Simulation summary

We ran HISS on a Ge DB backed by three Ge atoms near the Ge(001)/GeO2 interface (1.5 Å into the Ge from interface 2, total charge -1, reaction: Ge-H + H in a bond of the channel → bare Ge + H2) (remark: one path at one site in one model; the bonds that change differ from those named; may include a change elsewhere in the stack; the products have a lower arrangement; not checked against measurements) and found that its energy of the final state relative to the neutral dangling bond alone, H2 in the gas and an electron at the conduction edge of Ge is -0.25 eV.